DFT results

[r2SCAN+rVV10] O vacancy in the near-interface region of amorphous SiO2 on a single MoS2 layer, within a-SiO2, 3.2 Å beyond interface 2, first shell of 2 Si (remark: one site in one model; one charge is only metastable; not converged with the cell's size; the same calculation in HSE06 missed its lab check): (+2/+1) charge transition level above the VBM of monolayer MoS2 = -0.49 eV, (+2/0) charge transition level above the VBM of monolayer MoS2 = -0.79 eV
[TASK] S at the O site near the interface of a-HfO2 on ML MoS2, within a-HfO2, 1.2 Å beyond interface 1, first shell of 3 Hf (remark: one site in one model; one charge is only metastable; includes a wider rearrangement of the stack; not converged with the cell's size; the same calculation in HSE06 missed its lab check): (+4/+3) charge transition level above the VBM of monolayer MoS2 = 1.78 eV
[r2SCAN+rVV10] interstitial O defect in the near-interface region of an amorphous Al2O3/monolayer MoS2 stack, 2.1 Å inside amorphous Al2O3 from interface 1, 1×Al + 1×O bonding in charge state +2, 2×Al + 1×H in charge state -2 (remark: one site in one model; a metastable level in HSE06; the glass itself may hold the carrier; includes a wider rearrangement of the stack; not converged with the cell's size; an unsure charge correction; its depth differs with its charge; the same calculation in HSE06 missed its lab check): (+2/+1) charge transition level above the VBM of monolayer MoS2 = 0.69 eV